Calculated properties

compound  symmetry  method  electron band mass [m0]
ordered SrHf₀.₅Ti₀.₅O₃  Pmm2, no. 25  r²SCAN  1.70